First-principles data

formula, symmetry, system, theory, E_surf [J m⁻²]
SnHfO4 (110) surface, "I41/amd, No. 141", 9.6-Å-thick slab, MACE-MPA-0+D3(BJ) (machine-learned potential), 1.07
NaCl-type strontia (110) surface, -, 3.6-Å-thick slab, DFT-LDA, 1.09